Simulation summary

compound & symmetry & case & theory & remark & result \\
\hline
ZrSiO4 & I41/amd & vacancy of Si, net spin 1 μB at charge -1 and 0 μB at charge -2, in a metastable form at charge -2 & HISS + one-dimensional multiphonon theory with HSE06 coupling & one charge is never the lowest (negative U); one vibration describes it poorly; other routes probably dominate; such values missed their lab check badly, and real capture can be far faster & direct multiphonon capture cross-section at 300 K (hole capture at charge -2) 1.8e-24 cm² \\
CH$_3$C(C)NH$_2$ adsorbate on the Co/Si-terminated CoSi$_2$(110) facet & - & - & rev-vdW-DF2 & this method missed its lab check & formation energy (against CH4(g), NH3(g) and H2(g)) 2.82 eV \\
AlN & - & $\mathrm{Ca_{Al}}$-$\mathrm{Ge_{Al}}$ complex, charge +1, spin 1/2, about C1 symmetry, nucleus: Ge with 4 N at 1.81 to 1.88 Å, part of the defect, 5.25 Å from the atom with the most spin & DD-PBE0 on HSE06 geometries & the isotropic part lacks core polarization & isotropic ⁷³Ge hyperfine coupling a -0.30 MHz; axial ⁷³Ge hyperfine coupling b (A∥ = a + 2b) -0.04 MHz \\
HCN* → CN* + H* step on the (001) face of Al/Cu-terminated η2-CuAl, indexed with b < c < a & - & - & RPBE//rev-vdW-DF2 & - & activation barrier from the adsorbed reactant 0.78 eV; energy of the transition state relative to the gas-phase reactant -0.11 eV \\